DFT results

Interstitial Ni in zinc-blende GeSi in F-43m (ordered model, neutral, 1e20 defects/cm³) was studied in HSE06 (partly with r2SCAN force constants) + T-matrix and Boltzmann transport (remark: the same calculation in r2SCAN missed its lab check; the real, disordered material conducts heat much less well; rough, as an atom is too loosely held to be harmonic), where its lattice thermal conductivity at 300 K (free paths limited by boundaries to 20 nm) equals 8.34 W/(m K), its lattice thermal conductivity at 300 K (free paths limited by boundaries to 100 nm) equals 17.7 W/(m K) and its lattice thermal conductivity at 300 K (free paths limited by boundaries to 1000 nm) equals 33.3 W/(m K).